Simulation summary

Q: What does transition-state theory on r2SCAN+rVV10 give for the reaction Si-O + HF → Si-F + H-O of one molecule with one Si-O bond in amorphous Zn2SiO4 (at one 1.65 Å bond picked as typical, with the attacked Si bonded to 4 O, and the leaving O to 1 Si and 2 Zn at angles of 117° and 134° to the bond) (remark: not checked against measurements; a learned potential made the glass; other bonds change too; may be several orders of magnitude too high; the search is unsure in glasses with a metal; the highest of 3 saddles; no tunnelling or back reaction)?
A: The log10 per-bond rate (s⁻¹, equilibrated with 1 bar of gas, 25 °C) is -9.2.

Task: estimate the transition-state theory on r2SCAN+rVV10 result for the reaction B-C + NH3 → B-NH2 + H-C of one molecule with one B-C bond in amorphous SiBCN with 8% H (modelled as Si28B24N54C8H10) (at one 1.55 Å bond picked as typical, with the attacked B bonded to 2 N and 1 C, and the leaving C to 2 B and 2 Si at angles of 99°, 111° and 118° to the bond) (remark: not checked against measurements; the glass is a bond-switching model; other bonds change too; this glass's gap and easiest reactions may be those of defects; no tunnelling or back reaction).
Answer: log10 per-bond rate (s⁻¹, equilibrated with 1 bar of gas, 400 °C) -7.6 and log10 per-bond rate (s⁻¹, equilibrated with 1 bar of gas, 900 °C) -1.8

Q: What does transition-state theory on r2SCAN+rVV10 give for the reaction Si-N + NH3 → Si-NH2 + H-N of one molecule with one Si-N bond in Hf2Si2O5N2 with an amorphous structure (at one 1.78 Å bond picked for a low transition state, with the attacked Si bonded to 2 O and 2 N, and the leaving N to 1 Si and 3 Hf at angles of 98°, 112° and 136° to the bond) (remark: not checked against measurements; a learned potential made the glass; other bonds change too; the search is unsure in glasses with a metal; the highest of 2 saddles; rough, as the saddle's unstable mode wasn't resolved; a higher saddle may lie on the way; no tunnelling or back reaction)?
A: The log10 per-bond rate (s⁻¹, equilibrated with 1 bar of gas, 400 °C) is 4.8 and the log10 per-bond rate (s⁻¹, equilibrated with 1 bar of gas, 900 °C) is 4.7.

Task: estimate the transition-state theory on r2SCAN+rVV10 result for the reaction Si-O + NH3 → Si-NH2 + H-O of one molecule with one Si-O bond in Al2SiO5 with an amorphous structure (at one 1.61 Å bond picked as typical, with the attacked Si bonded to 4 O, and the leaving O to 1 Si and 1 Al at an angle of 150° to the bond) (remark: not checked against measurements; a learned potential made the glass; other bonds change too; the search is unsure in glasses with a metal; the highest of 2 saddles; the attacked bond doesn't fully break; a higher saddle may lie on the way; no tunnelling or back reaction).
Answer: log10 per-bond rate (s⁻¹, equilibrated with 1 bar of gas, 400 °C) -15.0 and log10 per-bond rate (s⁻¹, equilibrated with 1 bar of gas, 900 °C) -6.7

Task: estimate the transition-state theory on r2SCAN+rVV10 result for the reaction Al-O + H2S → Al-SH + H-O of one molecule with one Al-O bond in Al2O3 with an amorphous structure (at one 1.82 Å bond picked as typical, with the attacked Al bonded to 5 O, and the leaving O to 3 Al at angles of 118° and 132° to the bond) (remark: not checked against measurements; a learned potential made the glass; other bonds change too; may be several orders of magnitude too high; the search is unsure in glasses with a metal; the attacked bond doesn't fully break; includes a lasting rearrangement of the glass; no tunnelling or back reaction).
Answer: log10 per-bond rate (s⁻¹, equilibrated with 1 bar of gas, 25 °C) -71.9

Q: What does transition-state theory on r2SCAN+rVV10 give for the reaction Zn-O + H2O → Zn-OH + H-O of one molecule with one Zn-O bond in InGaZnO4 with an amorphous structure (at one 1.97 Å bond picked for a low transition state, with the attacked Zn bonded to 4 O, and the leaving O to 2 Zn and 2 In at angles of 84°, 113° and 166° to the bond) (remark: not checked against measurements; a learned potential made the glass; other bonds change too; may be several orders of magnitude too high; the search is unsure in glasses with a metal; the attacked bond doesn't fully break; no tunnelling or back reaction)?
A: The log10 per-bond rate (s⁻¹, equilibrated with 1 bar of gas, 25 °C) is 6.8.

Q: What does transition-state theory on r2SCAN+rVV10 give for the reaction Zr-O + NH3 → Zr-NH2 + H-O of one molecule with one Zr-O bond in ZrO2 with an amorphous structure (at one 2.02 Å bond picked for a low transition state, with the attacked Zr bonded to 6 O, and the leaving O to 3 Zr at angles of 130° and 132° to the bond) (remark: not checked against measurements; a learned potential made the glass; other bonds change too; the search is unsure in glasses with a metal; the attacked bond doesn't fully break; no tunnelling or back reaction)?
A: The log10 per-bond rate (s⁻¹, equilibrated with 1 bar of gas, 400 °C) is 0.6 and the log10 per-bond rate (s⁻¹, equilibrated with 1 bar of gas, 900 °C) is 2.4.

Q: What does transition-state theory on r2SCAN+rVV10 give for the reaction Si-N + NH3 → Si-NH2 + H-N of one molecule with one Si-N bond in a-SiCN:H with 21 at.% H (modeled as Si46N32C26H28) (at one 1.86 Å bond picked as typical, with the attacked Si bonded to 2 N and 2 C, and the leaving N to 3 Si at angles of 117° and 128° to the bond) (remark: not checked against measurements; the glass is a bond-switching model; other bonds change too; this glass's gap and easiest reactions may be those of defects; a higher saddle may lie on the way; counted from a lower form of the glass; no tunnelling or back reaction)?
A: The log10 per-bond rate (s⁻¹, equilibrated with 1 bar of gas, 400 °C) is -15.8 and the log10 per-bond rate (s⁻¹, equilibrated with 1 bar of gas, 900 °C) is -7.2.

Task: estimate the transition-state theory on r2SCAN+rVV10 result for the reaction As-As + H2O → As-OH + H-As of one molecule with one As-As bond in As2Se3 with an amorphous structure (at one 2.52 Å bond picked for a low transition state, with the attacked As bonded to 2 Se and 1 As, and the leaving As to 2 Se and 1 As at angles of 86° and 96° to the bond) (remark: not checked against measurements; a learned potential made the glass; other bonds change too; the highest of 2 saddles; includes a lasting rearrangement of the glass; no tunnelling or back reaction).
Answer: log10 per-bond rate (s⁻¹, equilibrated with 1 bar of gas, 400 °C) -3.4 and log10 per-bond rate (s⁻¹, equilibrated with 1 bar of gas, 900 °C) 0.4

Task: estimate the transition-state theory on r2SCAN+rVV10 result for the reaction Si-N + H2S → Si-SH + H-N of one molecule with one Si-N bond in a-SiCN:H with 39 at.% H (modeled as Si36N22C28H54) (at one 1.81 Å bond picked as typical, with the attacked Si bonded to 1 H, 1 N and 2 C, and the leaving N to 3 Si at angles of 109° and 123° to the bond) (remark: not checked against measurements; the glass is a bond-switching model; may be several orders of magnitude too high; includes a lasting rearrangement of the glass; no tunnelling or back reaction).
Answer: log10 per-bond rate (s⁻¹, equilibrated with 1 bar of gas, 25 °C) -15.5

Task: estimate the transition-state theory on r2SCAN+rVV10 result for the reaction Zr-O + H2O → Zr-OH + H-O of one molecule with one Zr-O bond in ZrSiO4 with an amorphous structure (at one 2.23 Å bond picked as typical, with the attacked Zr bonded to 7 O, and the leaving O to 4 Zr at angles of 97°, 109° and 140° to the bond) (remark: not checked against measurements; a learned potential made the glass; other bonds change too; the search is unsure in glasses with a metal; rough, as the saddle's unstable mode wasn't resolved; the attacked bond doesn't fully break; no tunnelling or back reaction).
Answer: log10 per-bond rate (s⁻¹, equilibrated with 1 bar of gas, 400 °C) -3.4 and log10 per-bond rate (s⁻¹, equilibrated with 1 bar of gas, 900 °C) -0.1

Q: What does transition-state theory on r2SCAN+rVV10 give for the reaction P-O + NH3 → P-NH2 + H-O of one molecule with one P-O bond in Si32P4O74 model of phosphosilicate glass with one phosphorus atom per eight silicon atoms (at one 1.58 Å bond picked for a low product, with the attacked P bonded to 4 O, and the leaving O to 1 P and 1 Si at an angle of 147° to the bond) (remark: not checked against measurements; the glass is a bond-switching model; other bonds change too; may be several orders of magnitude too high; the highest of 2 saddles; the H passes by way of another atom; a higher saddle may lie on the way; no tunnelling or back reaction)?
A: The log10 per-bond rate (s⁻¹, equilibrated with 1 bar of gas, 25 °C) is -13.7.